DFT results

Compound, Symmetry, Theory, Result
Ca7Si3N2, P2/m, DFT-r2SCAN, ρλ product along the least favorable axis 300 ×10⁻¹⁶ Ω m²
PdPtGa2, P21, DFT-r2SCAN, L* 79; CIELAB a* -4; b* coordinate in CIELAB colour space 2; CIELAB chroma C* 5
monoclinic Cu₂Ag₂AuZn₂, "C2/m, monoclinic", DFT-r2SCAN, real part of the dielectric function at 633 nm -18; imaginary part of the dielectric function at 633 nm 3.6
monoclinic NaAlH₃BP₂O₁₀, "C2/c, monoclinic", DFT-HSE06, calculated lowest direct bandgap 8.01 eV; calculated SOC-corrected band gap 8.01 eV